DFT results

## rock-salt MgO Σ3 (77-5)/(-1 -1 11)[1-10] asymmetric tilt grain boundary
r2SCAN meta-GGA results
remark: not checked against measurements; a lower structure may exist
ideal fracture energy referenced to plain, relaxed crystal surfaces: 3.58 J m⁻²

## initially bare amorphous InGaZnO4 slab with 3.4 O/nm² removed and 2 Br added in place of each, in-plane supercell area: 1.16 nm2
r2SCAN+rVV10 results
remark: a rebuilt layer, which a real surface needn't reach; from a provisional projection; one patch of a glass that a learned potential made
average In-O back-bond ICOHP before surface modification (bonds that stay intact, surface In that receives 3 added Br): -3.42 eV
mean ICOHP of the intact In–O back bonds after modification, for surface In bonded to 3 added Br: -3.51 eV

## cubic silicon (Si) in Fd-3m, under hydrostatic tension
r2SCAN meta-GGA results
stress under hydrostatic tension at 12% mean linear strain: 15.4 GPa
stress under hydrostatic tension at 14% mean linear strain: 15.6 GPa
stress under hydrostatic tension at 16% mean linear strain: 15.5 GPa
stress under hydrostatic tension at 18% mean linear strain: 15.2 GPa

## gaseous C2F5I, name: pentafluoroiodoethane
ωB97M-V without VV10//ωB97X-D3(BJ) results
dipole moment μ: 1.10 D